Calculated properties

monoclinic HfO2, Mg_Hf-Lu_Hf / PBE0 / association energy for Lu_Hf (q = -1) + Mg_Hf (q = -2) ⇌ (Lu_Hf–Mg_Hf) (q = -3) (positive means attraction): -0.32 eV